DFT results

Au2In2Sb (P-3m1), +2% biaxial strain in the (0001) plane, other dimensions held; PBEsol+D3; calculated bandgap energy 0.0 eV
Nb5WMn4 (P4/mmm); PET-OMat-S (machine-learned potential); arithmetic mean of the Voigt and Reuss shear moduli 78.52 GPa; isotropic Young's modulus in the Voigt–Reuss–Hill (VRH) scheme 209.6 GPa; C11 366.3 GPa; C12 129.2 GPa; C13 136.2 GPa; C33 362.5 GPa